Ge₆SiC(010) surface (Cm), 9.4 Å thin film
functional: optB88-vdW
CBM depth below vacuum: 4.26 eV

Mn₂CuCoSe₄ (P4̄2m)
functional: DFT (r2SCAN)
remark: doubtful: it includes the strain energy of another functional's geometry
mixing energy relative to Cu₃CoSe₄ and Mn₃CoSe₄ in the P4̄3m structure: -42.50 meV per atom